Calculated properties

oxidative addition reaction RuH2(PF3)3 + HI → RuH3I(PF3)3 in the gas phase by ωB97X-D3(BJ) (remark: a species has a lower, rearranged form) → I–H distance in the product (broken bond) 3.03 Å, BO_Mayer(I–H) of the broken bond in the product 0.02, length of the newly formed Ru–I bond in the product 2.70 Å, Mayer's bond order for the new ruthenium-iodine bond in the reaction product 0.86, length of the newly formed Ru–H bond in the product 1.63 Å, Mayer's bond order for the new ruthenium-hydrogen bond in the reaction product 0.68
vapor-phase oxidative insertion of the acetylacetonate complex Cu(acac) into HI yielding CuH(acac)I, acac: acetylacetonate by ωB97X-D3(BJ) (remark: a species has a lower, rearranged form; a species is a high-lying triplet, not what would really form) → I–H distance in the product (broken bond) 2.64 Å, BO_Mayer(I–H) of the broken bond in the product 0.15, length of the newly formed Cu–I bond in the product 2.46 Å, Mayer's bond order for the new copper-iodine bond in the reaction product 0.99, length of the newly formed Cu–H bond in the product 1.78 Å, Mayer's bond order for the new copper-hydrogen bond in the reaction product 0.42